Simulation summary

| Crystal | System | Method | Remark | Isotropic component of the aluminum-27 hyperfine interaction [MHz] | ²⁷Al anisotropic hyperfine constant b (A∥ = a + 2b) [MHz] |
|---|---|---|---|---|---|
| wurtzite AlN | scandium substitutional on aluminum neighboring a nitrogen vacancy, charge -2, spin 1/2, about C1 symmetry, nucleus: Al with 4 N at 1.85 to 1.90 Å, 5.28 Å from the atom with the most spin | r²SCAN on HSE06 geometries | the isotropic part lacks core polarization | 27.9 | 1.56 |